DFT results

Within r²SCAN, AlCu2Mg2 [Immm, orthorhombic] is found to have a V/N of 16.2 A^3/atom.